[r²SCAN on HSE06 geometries] alpha-quartz SiO₂, Fe-on-Si substitution (FeSi), charge 0, spin 2, about C2 symmetry, nucleus: O with 1 Si at 1.62 Å and 1 Fe at 1.76 Å, 1.76 Å from the atom with the most spin, mean of 2 alike (remark: in a test radical the isotropic part was over 25% off the all-electron value): isotropic part of the ¹⁷O hyperfine tensor = -18.9 MHz, anisotropic ¹⁷O hyperfine coupling constant b (A∥ = a + 2b) = -3.91 MHz
[r²SCAN on HSE06 geometries] baddeleyite-type HfO₂, W interstitial defect (Wᵢ), charge +3, spin 1/2, about C1 symmetry, nucleus: O with 1 W at 2.08 Å and 3 Hf at 2.10 to 2.29 Å, 2.08 Å from the atom with the most spin (remark: in a test radical the isotropic part was over 25% off the all-electron value): isotropic part of the ¹⁷O hyperfine tensor = -6.40 MHz, anisotropic ¹⁷O hyperfine coupling constant b (A∥ = a + 2b) = -4.56 MHz
[PBEsol on HSE06 geometries] α-Al2O3 (space group R-3c), vacancy of Al, charge +3, spin 2, about C1 symmetry, nucleus: O with 1 O at 1.49 Å and 2 Al at 2.08 to 2.15 Å, 2.67 Å from the atom with the most spin (remark: a lower, rearranged state exists; the state is in doubt; the ground state is unsure): isotropic part of the ¹⁷O hyperfine tensor = -5.42 MHz, anisotropic ¹⁷O hyperfine coupling constant b (A∥ = a + 2b) = 3.90 MHz, e²qQ/h for ¹⁷O = -18.4 MHz, local spin population from Voronoi analysis = 0.189 electrons